{"compound": "gaseous In2(tBu)4(C2H6NO)2 (C2H6NO has SMILES CN(C)[O-])", "system": "from the crystal with space group P-1, 2 formula units per primitive cell, hypothetical packing copied from the Ga analogue", "method": "rev-vdW-DF2", "dipole moment [D]": 1.99, "mean In-O bond length [Å]": 2.199, "mean In-C bond length [Å]": 2.238, "mean In-N bond length [Å]": 2.369}
{"compound": "ordered Hf0.5Zr0.5O2", "space_group": "Pc", "system": "complex of a substitutional W impurity at the Hf site and a substitutional La impurity at the Hf site (W_Hf–La_Hf), polar orthorhombic phase, Hf and Zr in alternate (001) planes, charge -1, spin 1, about C1 symmetry, nucleus: W with 7 O at 2.02 to 2.19 Å, part of the defect and with the most spin", "method": "HSE06", "remark": "transition-metal guests' couplings missed their lab check; much of the isotropic part may be the PAW potential's error; the PAW potential made test molecules' isotropic parts too large; the orbital term is left out, and may be large; the isotropic part lacks core polarization; in a test radical the isotropic part was over 25% off the all-electron value", "principal ¹⁸³W hyperfine value (smallest in size) [MHz]": -166, "principal ¹⁸³W hyperfine value (middle in size) [MHz]": -189, "principal ¹⁸³W hyperfine value (largest in size) [MHz]": -193}